Simulation summary

We ran r²SCAN on ScCu2InO4 (space group P-3m1) (+2% biaxial strain in the (0001) plane, other dimensions held) and found that its lowest q = 0 optical phonon frequency ν_opt (minus sign if imaginary) is 47.87 1/cm. We ran WC on Zn2ScAl3O8 (zinc scandium aluminum oxide) (space group #166) (+1.6% equibiaxial strain in (0001)) and found that its strain-induced change in total energy is 5.925 meV atom⁻¹ and its mean in-plane normal stress in the tension-positive convention is 5.755 GPa. We ran GGA-PBE on Sn2SSe (space group P4/mmm) (-1.6% uniaxial strain along [100]) and found that its cell volume per atom is 26.3 Å³/atom. We ran SevenNet-0 (machine-learned potential) on BaSrZr2O6 (barium strontium zirconium oxide) (space group #123) and found that its cell volume per atom is 15.1 Å³/atom.